TiZrTaSe6 (space group R3) was studied in DFT-LDA (remark: doubtful: it includes the strain energy of another functional's geometry), where its formation enthalpy equals -1.09 eV atom⁻¹.